Q: What does r2SCAN meta-GGA give for tetragonal Cu2Be7SnTe10 (P-421m)?
A: The shear modulus G is 35 GPa and the Young's modulus is 86 GPa.

Q: What does r2SCAN meta-GGA give for LiAl4O5(OH)3 (Pm)?
A: The calculated bandgap energy is 6.37 eV.

Task: estimate the HSE06 hybrid DFT result for orthorhombic ScSbS3 (Pnma).
Answer: calculated bandgap energy 2.06 eV

Q: What does Boltzmann equation in PET-MAD, on a structure that the potential relaxed and DFT didn't give for orthorhombic CaRh2O4 (Pnma) (temperature: 300)?
A: The directionally averaged lattice contribution to the thermal conductivity at room temperature (MLFF + BTE) is 12.37 W/m-K, the largest eigenvalue of the κ_l tensor at room temperature (MLIP + BTE) is 23.05 W/m-K, the smallest principal value of the MLIP-based BTE lattice thermal conductivity tensor at room temperature is 5.24 W/m-K, the anisotropy factor κ_lat(max)/κ_lat(min) at room temperature from the BTE with MLIP force constants is 4.40, the directionally averaged lattice thermal conductivity κ_L of the isotopically pure crystal at room temperature from the phonon BTE with an ML potential is 12.45 W/m-K and the phonon ⟨Γ/ω⟩ at room temperature (MLIP, BTE) is 1.42 %.

Task: estimate the HSE06 hybrid DFT result for cubic Cs2MgSnCl6 (Fm-3m).
Answer: calculated bandgap energy 3.91 eV

Q: What does r2SCAN meta-GGA give for a (310) slab of cubic NbW3 (Pm-3n)?
A: The surface energy per unit area is 3.15 J m-2.

Task: estimate the r2SCAN+rVV10 result for orthorhombic La2SnS5 (Pbam).
Answer: volume 22.5 Å^3/atom

Task: estimate the r2SCAN meta-GGA result for tetragonal tantalum borate (TaBO4) (I41/a).
Answer: crystal density 8.71 g/cm³ and cohesion energy 6.97 eV atom⁻¹
In the lab, TaBO4 (behierite, I41/amd) shows a density of 7.86 g/cm³.

Task: estimate the Boltzmann equation in PET-MAD, on a structure that the potential relaxed and DFT didn't result for NaCuO2 (C2/m) (temperature: 300).
Answer: directionally averaged lattice contribution to the thermal conductivity at room temperature (MLFF + BTE) 16.63 W/m-K, largest eigenvalue of the κ_l tensor at room temperature (MLIP + BTE) 34.88 W/m-K, smallest principal value of the MLIP-based BTE lattice thermal conductivity tensor at room temperature 5.52 W/m-K, anisotropy factor κ_lat(max)/κ_lat(min) at room temperature from the BTE with MLIP force constants 6.32, directionally averaged lattice thermal conductivity κ_L of the isotopically pure crystal at room temperature from the phonon BTE with an ML potential 16.76 W/m-K and phonon ⟨Γ/ω⟩ at room temperature (MLIP, BTE) 2.07 %

Q: What does perturbation theory (r2SCAN) give for rhombohedral ordered Mg0.5Cd0.5SnO3 (R3) (temperature: 300, bands: hse06, carriers: electrons, doping: 19)?
A: The high-frequency dielectric constant ε_∞ used in the AMSET calculation is 3.9.

Task: estimate the r2SCAN meta-GGA result for a (013) slab of orthorhombic Fe5IrB2 (Amm2).
Answer: surface energy per unit area 2.71 J m-2

Q: What does r2SCAN meta-GGA give for rhombohedral Hf4NH5 (R-3m)?
A: The shear modulus G is 40 GPa and the Young's modulus is 112 GPa.

Q: What does vdW-DF-cx give for orthorhombic Mg8GeSb (Pmmm)?
A: The formation energy is -0.10 eV atom⁻¹.

Q: What does r2SCAN meta-GGA give for 2H-MoTe2 (P63/mmc)?
A: The net magnetization is 0.00 μ_B/atom.

Task: estimate the strained cells' levels (r2SCAN, without spin-orbit coupling) result for HgCd2SeS2 (Cmc21).
Answer: DP constant for holes 2.2 eV

Task: estimate the r2SCAN+rVV10 result for rhombohedral AgScSeS (R3m).
Answer: crystal density 5.38 g/cm³, ΔE vs. competing phases 56 meV per atom and cohesion energy 4.62 eV atom⁻¹